When the ruthenium-containing Σ = 3 (112)[1-10] symmetrical tilt boundary in face-centred cubic Ir (substituting for Ir, 5.52 solute atoms per nm²) is calculated with PBEsol + Landauer transport (remark: the same calculation in r2SCAN missed its lab check on pure metals' clean boundaries; the solute hardly binds there; the solute's site lies off the boundary plane; may not be converged), the change in specific resistance relative to the clean grain boundary is 0.047 fΩ m², the AR is 0.610 fΩ m², the 1 − T̄ (T̄ = mean electron transmission probability) is 55.1 % and the G/A (Landauer) is 0.9039 ×10¹⁵ S/m².
When H at the Σ7 (321)[-111] symmetric tilt grain boundary in bcc W (interstitial, 5.32 solute atoms per nm²) is calculated with PBEsol + spin-orbit coupling + Landauer transport (remark: the same calculation in r2SCAN missed its lab check on pure metals' clean boundaries; may not be converged), the change in specific resistance relative to the clean grain boundary is 0.010 fΩ m², the AR is 1.29 fΩ m², the 1 − T̄ (T̄ = mean electron transmission probability) is 50.1 % and the G/A (Landauer) is 0.3873 ×10¹⁵ S/m².
When Co on the Si site at the (011) twin boundary in MnP-type NiSi (1.51 solute atoms per nm²) is calculated with LDA + Landauer transport (remark: the same calculation in r2SCAN missed its lab check on pure metals' clean boundaries; the solute hardly binds there; the solute's site lies off the boundary plane; what a magnetic solute adds depends strongly on the functional; may not be converged), the change in specific resistance relative to the clean grain boundary is 0.52 fΩ m², the AR is 2.28 fΩ m², the 1 − T̄ (T̄ = mean electron transmission probability) is 56.6 % and the G/A (Landauer) is 0.2480 ×10¹⁵ S/m².
When Ti substituting for Cu at the Σ5 (310)[001] symmetric tilt grain boundary in θ-CuAl2 (1.1 solute atoms per nm²) is calculated with LAK + Landauer transport (remark: the same calculation in r2SCAN missed its lab check on pure metals' clean boundaries; may include another fault beside the boundary; a lower, rearranged form isn't counted; may not be converged), the change in specific resistance relative to the clean grain boundary is 0.268 fΩ m², the AR is 0.792 fΩ m², the 1 − T̄ (T̄ = mean electron transmission probability) is 41.9 % and the G/A (Landauer) is 0.5286 ×10¹⁵ S/m².
We ran LAK + Landauer transport on Mo at the Σ7 (321)[-111] symmetric tilt grain boundary in fcc Rh (substituting for Rh, 1.23 solute atoms per nm²) (remark: the same calculation in r2SCAN missed its lab check on pure metals' clean boundaries; the solute hardly binds there; the solute's site lies off the boundary plane; may not be converged) and found that its change in specific resistance relative to the clean grain boundary is 0.043 fΩ m², its AR is 0.538 fΩ m², its 1 − T̄ (T̄ = mean electron transmission probability) is 55.6 % and its G/A (Landauer) is 1.034 ×10¹⁵ S/m².
When Cu solute at the Σ9 (221)[1-10] STGB in bcc Mo (substituting for Mo, 3.36 solute atoms per nm²) is calculated with r2SCAN + Landauer transport (remark: this method missed its lab check on pure metals' clean boundaries; may not be converged), the change in specific resistance relative to the clean grain boundary is 0.103 fΩ m², the AR is 0.997 fΩ m², the 1 − T̄ (T̄ = mean electron transmission probability) is 54.4 % and the G/A (Landauer) is 0.5459 ×10¹⁵ S/m².
When W substituting for Al at the Σ3 (111)[1-10] symmetric tilt grain boundary in CsCl-type RuAl (1.62 solute atoms per nm²) is calculated with LAK + Landauer transport (remark: the same calculation in r2SCAN missed its lab check on pure metals' clean boundaries; the solute hardly binds there; the solute's site lies off the boundary plane; may not be converged), the change in specific resistance relative to the clean grain boundary is -0.070 fΩ m², the AR is 1.46 fΩ m², the 1 − T̄ (T̄ = mean electron transmission probability) is 66.9 % and the G/A (Landauer) is 0.4589 ×10¹⁵ S/m².
When O at the Σ5 (310)[001] symmetric tilt grain boundary in fcc Al (interstitial, 0.99 solute atoms per nm²) is calculated with LAK + Landauer transport (remark: the same calculation in r2SCAN missed its lab check on pure metals' clean boundaries; may not be converged), the change in specific resistance relative to the clean grain boundary is 0.064 fΩ m², the AR is 0.414 fΩ m², the 1 − T̄ (T̄ = mean electron transmission probability) is 36.9 % and the G/A (Landauer) is 0.8899 ×10¹⁵ S/m².